Calculated properties

With DD-PBE0 on HSE06 geometries, we obtain for the Al–Al complex (Al_Si–Al_Si) in zircon-type HfSiO4 (charge -1, spin 1/2, about Cs symmetry, nucleus: Al with 4 O at 1.70 to 1.81 Å, part of the defect, 1.81 Å from the atom with the most spin) (remark: this charge is never the stable one; the sign means little, as η is near 1) a ²⁷Al quadrupolar coupling constant of 13.5 MHz.